Calculations on P on Si's site next to interstitial O in 4H-SiC [P63mc] (4H polytype, charge -1, Cs symmetry, local vibrational mode: the highest of 5, mostly of atoms other than the defect's O and P, in a phonon gap) with HSE06 at r²SCAN's lattice (remark: its lab check passed, but had no case like this) yield a harmonic frequency ω of 711 cm^-1.
With rev-vdW-DF2, we obtain for the band of the torsion of OH bonded to Hf (one mode per cell) at the reacting site before the step O-H* + O-MoO2Cl* → (O)2MoO2* + HCl (earlier: MoO2Cl2 binds at O-H and loses Cl as HCl) on hydroxylated monoclinic HfO2(-111) with terminal and bridging OH densities of 2.3 and 2.3 nm⁻² respectively (1.3 nm² cell) (remark: such values missed their lab check in r2SCAN+rVV10; other bonds also changed, which the equation doesn't show) a harmonic frequency ω of 513 cm^-1.
Calculations on a gain peak (mostly the O-H stretch of hydrogen-bonded OH bonded to Si; the higher in wavenumber of 2 such) in the infrared difference spectrum (after less before, reacting groups only, field normal to the surface, 20 cm-1 line width) of the step Ge-O-H* + Hf(NMe2)4 → Ge-O-Hf(NMe2)3* + HNMe2 (earlier: GeCl4 binds at O-H and loses Cl as HCl, then H2O replaces the grafted group's Cl with OH, releasing HCl (three times)) on hydroxylated α-cristobalite SiO2(101) (single silanols, 4.9 OH/nm²) (1.6 nm² cell) with r²SCAN+rVV10 (remark: such values missed their lab check in r2SCAN+rVV10; the product may have lower forms) yield a harmonic frequency ω of 3496 cm^-1.
Calculations on the band of the symmetric Ru-Si stretch of SiH bonded to three Ru (one mode per cell) at the reacting site after the step SiH3(NiPr2) → SiH3* + NiPr2* on Ru(0001) with no preadsorbed species (1.0 nm² cell) with rev-vdW-DF2 (remark: such values missed their lab check in r2SCAN+rVV10; the product may have lower forms) yield a harmonic frequency ω of 396 cm^-1.